First-principles data

- LiYbSn (space group P-6m2): MACE-MPA-0 (machine-learned potential) bulk modulus B 36 GPa
- Fe3CoMn2 (space group C2/m), (001)-plane biaxial strain: +0.8%: hybrid DFT (HSE06) net magnetization 2.90 μ_B/atom